Computed values

compound; space group; system; functional; remark; equilibrium activation energy of diffusion by W vacancies, from its most stable site (W-rich) [eV]; equilibrium activation energy of diffusion by W vacancies, from its most stable site (C-rich) [eV]
ditungsten carbide; P-31m; Nb impurity, rich limits set by the pure elements or spontaneous vacancies, ignoring other compounds; optB86b-vdW on r2SCAN geometries; the same calculation in r2SCAN missed its lab check; 4.70; 4.62